r2SCAN meta-GGA gives the (110) face of monoclinic Pt3Si (4.5 Å film) a surface energy of 1.5 J m⁻².
HSEsol+SOC gives the (110) face of NiZrGe half-Heusler (10.3 Å film) (remark: doubtful: it includes the strain energy of another functional's geometry) a surface energy of 2.5 J m⁻².